Simulation summary

According to harmonic transition-state theory on rev-vdW-DF2, the reaction of adsorbed TiF4 with adsorbed AlH3 to give adsorbed AlH3F and adsorbed TiF3 on Al-terminated γ-TiAl(110) (remark: this method missed its lab check on barriers) has a log10 of the forward rate constant in s⁻¹ (200 °C, per site at unit coverages) of 7.3, a log10 of the forward rate constant in s⁻¹ (300 °C, per site at unit coverages) of 8.3 and a log10 of the forward rate constant in s⁻¹ (400 °C, per site at unit coverages) of 9.0.

According to r²SCAN+rVV10//rev-vdW-DF2, the reaction W(CH3)6* → W(CH2)(CH3)5* + H* on Si-terminated tetragonal WSi2(112) (remark: this method puts whole depositions too far uphill) has a reaction energy (each species adsorbed separately) of -1.27 eV.

According to rev-vdW-DF2//r²SCAN+rVV10, the reaction [C4H9S]* + MoO2Br2 → Br* + [C4H9S]MoO2Br at a full inhibitor layer of butanethiol (bound by BuSH → C4H9S* + ½ H2; 5.6 per nm²) on bare TiN(100) (1.78 nm² cell) (remark: not checked against measurements; from a constrained structure, not a true saddle; the reference layer relaxed to a lower form; the top may be a constrained point on the way into the layer) has a transition-state energy (relative to the separated reactants) of 1.70 eV.

According to PW6B95-D3(BJ)//ωB97X-D3(BJ), gaseous MoH2CpI has an energy of the triplet relative to the singlet of 37.9 kJ/mol.

According to r²SCAN+rVV10//rev-vdW-DF2, a HCl adsorbate on Si-terminated CoSi2(111) bearing 8.1 Cl atoms nm⁻² (1.12 nm² surface supercell) (remark: the same calculation in rev-vdW-DF2 missed its lab check on clean surfaces; the surface itself rearranges) has an adsorption energy (negative if bound) of -0.16 eV and a change in adsorption energy from the clean surface (positive if weaker) of 0.06 eV.

At the rev-vdW-DF2//r²SCAN+rVV10 level, MoCl5 adsorbed on a full inhibitor layer of (dimethylamino)trimethylsilane (bound by SiMe3(NMe2) + H* → SiC3H9* + C2H7N; 3.9 per nm²), less one molecule per cell, on amorphous Ta2O5 with 4.7 OH per nm² (1.27 nm² cell) (remark: not checked against measurements; one patch of a glass that a learned potential made; the slab has a lower form) shows a molecular adsorption energy (negative if bound) of -0.45 eV.

At the HSE06 on r²SCAN geometries level, an O atom (neighbours Zn at 1.96 Å (which has 4 O), Zn at 2.09 Å (4 O), In at 2.20 Å (6 O), In at 2.40 Å (6 O); H at 2.23 Å; 2.23 Å from the defect) at interstitial H (charge 0; as H on metal; nearest metals Zn at 1.7 Å, Zn at 1.9 Å, Zn at 2.5 Å, Zn at 3.1 Å and Zn at 3.1 Å) in amorphous ternary oxide containing indium and zinc in a mole ratio of 1 to 1 (remark: a learned potential made the glass; the structure isn't a minimum in HSE06; this form is never the stable one in HSE06) shows an isotropic ¹⁷O hyperfine coupling of -49.9 MHz, a principal ¹⁷O hyperfine value (smallest in size) of -27.6 MHz, a principal ¹⁷O hyperfine value (middle in size) of -27.8 MHz and a principal ¹⁷O hyperfine value (largest in size) of -94.3 MHz.

According to r2SCAN, an In atom (bonded to 5 O; to 6 O without the defect; 2.56 Å from the defect) at an O vacancy (charge +2; the missing O was bonded to 4 In; nearest metals In at 2.3 Å, In at 2.4 Å, In at 2.5 Å, In at 2.6 Å and In at 3.6 Å) in a-In–Ga–Zn–O with cation ratio In:Ga:Zn = 3:1:1 (remark: not checked against measurements; a learned potential made the glass; without the cell's charged background, about 0.2 eV higher per unit of positive charge; with the core hole its sign may differ) has an initial-state In 1s binding-energy shift (relative to its element's mean in the defect-free film) of 0.70 eV and an initial-state In 1s binding-energy shift (relative to the same atom without the defect) of 0.24 eV.

At the r²SCAN+rVV10 level, one Ar atom in sp²-bonded amorphous BN (passing through the bottleneck of one cell (ring of 8 B and 8 N), centred 1.28 Å from the nearest atom of the undeformed glass, tightest contact Ar to B at 2.43 Å) (remark: not checked against measurements; the glass is a bond-switching model; bonds of the glass change) shows a barrier to permeation (highest point of the easiest path through the glass, relative to the free gas) of 3.42 eV, a barrier to diffusion (highest point of the easiest path through the glass, relative to the lowest site) of 3.69 eV and a zero-point correction to the barrier to permeation of 0.03 eV.

At the LAK on r²SCAN geometries level, an O atom (bonded to 2 In, 1 Ga and 1 Zn; 3.11 Å from the defect) at an O vacancy holding one H (charge +1; as H on metal; the missing O was bonded to 1 In, 1 Ga and 1 Zn; nearest metals Zn at 1.9 Å, Ga at 2.0 Å, In at 2.2 Å, Ga at 2.6 Å and Ga at 2.9 Å) in amorphous form of InGaZnO4 (remark: such values missed their lab check; a learned potential made the glass) shows a quadrupole coupling C_Q of ¹⁷O of -1.49 MHz.

According to CCSD(T)//ωB97X-D3(BJ), gaseous ReH (name: rhenium monohydride) (remark: not checked against measurements) has a vertical ionization energy of 7.38 eV, an adiabatic ionization energy of 7.38 eV, a vertical electron affinity of 0.73 eV and an adiabatic electron affinity of 0.84 eV.

At the PBEsol level, wurtzite ZnO with Ca on 16.7% of the cation sites (stress-free, one quasi-random Zn40Ca8O48 cell, single domain) (remark: not checked against measurements) shows a piezoelectric constant e33 of 1.49 C/m², a piezoelectric constant e31 of -0.62 C/m², a piezoelectric constant e15 of -0.44 C/m² and a piezoelectric constant e31,f of a clamped film of -1.60 C/m².

At the CCSD(T)//ωB97X-D3(BJ) level, the gas-phase DEA channel TeH(NCO) + e⁻ → TeH + NCO⁻ (remark: not checked against measurements) shows a thermochemical threshold energy at 0 K of -1.15 eV.

According to r²SCAN+rVV10, pseudomorphic Nb on Pt(100) (1 monolayer) has a work function of 4.88 eV, a shortest distance from the first layer to substrate Pt of 2.78 Å, a Bader charge per atom of the first layer of 0.59 e, a magnitude of the top layer's Hirshfeld spin moment per atom of 0.05 μB and a top layer's d-band centre relative to the Fermi level of 0.60 eV.

According to one-shot HSE06 on r²SCAN+rVV10 orbitals and geometries, a free-standing (001) film of 6 cation layers cut from antipolar orthorhombic (Pbca) Hf0.5Zr0.5O2 (indexed on a 10.0 × 5.2 × 5.1 Å cell, Hf and Zr in alternate planes, at +1.5% biaxial strain, bare) (remark: not checked against measurements; the k-mesh can miss a band edge) has an ionisation energy (mean of both faces) of 8.84 eV, an electron affinity (mean of both faces) of 3.48 eV and a calculated band gap (counting any surface states) of 5.36 eV.

At the transition-state theory on r²SCAN+rVV10 level, tricarbonyl(trimethylenemethane)ruthenium adsorbed on a full inhibitor layer of 2,2,6,6-tetramethyl-3,5-heptanedione (enol) (bound by Hthd + NH2* → C11H19O2* + NH3; 1.7 per nm²) on amorphous Si3N4 with 4.3×10¹⁴ cm⁻² NH2 and 4.3×10¹⁴ cm⁻² NH (1.16 nm² surface unit cell) (remark: not checked against measurements; one patch of a glass that a learned potential made; the slab has a lower form; with estimated vibrations) shows a log10 of the rate constant of molecular desorption in s⁻¹ (150 °C) of 12.6.

At the r²SCAN with half a core hole level, an O atom (neighbours Ga at 1.76 Å (which has 3 O), In at 2.08 Å (5 O), Zn at 2.11 Å (4 O); 3.23 Å from the defect) at an O vacancy (charge +2; the missing O was bonded to 2 Ga and 2 Zn; nearest metals Zn at 2.4 Å, Ga at 2.4 Å, Zn at 2.5 Å, Ga at 3.0 Å and Zn at 3.1 Å) in amorphous In-Ga-Zn oxide (In:Ga:Zn = 1:3:6) (1 eV broadening, energy scale calibrated to ZnO's measured peak) (remark: not checked against measurements; a learned potential made the glass) shows a peak cross-section of the O K-edge absorption (1st of 4 peaks) of 0.97 Mb, a peak cross-section of the O K-edge absorption (2nd of 4 peaks) of 0.87 Mb, a peak cross-section of the O K-edge absorption (3rd of 4 peaks) of 0.80 Mb and a peak cross-section of the O K-edge absorption (4th of 4 peaks) of 0.52 Mb.

At the PBE0-D3(BJ)//ωB97X-D3(BJ) level, the ionizing collision of an electron with a free N2H2 molecule producing N2H + H⁺ + 2e (parent molecule: diazene) shows a thermochemical threshold energy at 0 K of 16.14 eV.

At the r²SCAN + spin-orbit coupling level, L10 TiGa [P4/mmm] (remark: not checked against measurements) shows a Fermi surface area summed over both spins of 31.0 Å⁻², a mean Fermi velocity of 5.14 ×10⁵ m/s and a density of states at the Fermi level of 0.608 states/(eV atom).

According to r²SCAN-D4//ωB97X-D3(BJ), the gas-phase dissociation InCpMe → InCp + CH3 (remark: not checked against measurements) has a bond dissociation energy at 0 K of 0.18 eV.

At the optB88-vdW//rev-vdW-DF2 level, the reaction Ru(EtCp)2* + O* → Ru(cyclo[C(CHCH3)CHCHCHCH])(EtCp)* + OH* on Ru(0001) (remark: the same calculation in rev-vdW-DF2 missed its lab check; no saddle, and the path may rise further) shows an energy of the proposed path's top above the separately adsorbed reactants of 1.49 eV.

At the r2SCAN level, an O atom (bonded to 2 In and 1 Ga; 2.56 Å from the defect) at an O vacancy (charge +2; the missing O was bonded to 2 In and 2 Ga; nearest metals Ga at 2.3 Å, In at 2.3 Å, Ga at 2.6 Å, In at 2.6 Å and In at 3.4 Å) in a-In–Ga–Zn–O with cation ratio In:Ga:Zn = 4:2:3 (remark: such values missed their lab check; a learned potential made the glass) shows a quadrupole coupling C_Q of ¹⁷O of 4.97 MHz and a field-gradient asymmetry η of 0.37.

According to HSE06 (partly with r²SCAN force constants) + T-matrix and Boltzmann transport, interstitial oxygen in ZB InP (neutral charge state, defect density 1×10²⁰ cm⁻³) (remark: the same calculation in r2SCAN missed its lab check; rough, as an atom is too loosely held to be harmonic) has a lattice thermal conductivity at 300 K (free paths limited by boundaries to 20 nm) of 3.97 W/(m K), a lattice thermal conductivity at 300 K (free paths limited by boundaries to 100 nm) of 8.70 W/(m K) and a lattice thermal conductivity at 300 K (free paths limited by boundaries to 1000 nm) of 16.1 W/(m K).

At the ωB97X-D3(BJ) level, gaseous Ga(MeCp) (name: (methylcyclopentadienyl)gallium) shows a zero-point energy of 3.039 eV.